First-principles data

We ran DFT (r2SCAN) on a neutral Pd vacancy in Dy2Pd2Pb (space group P4/mbm) (Pd-rich) and found that its E_form is 1.6 eV.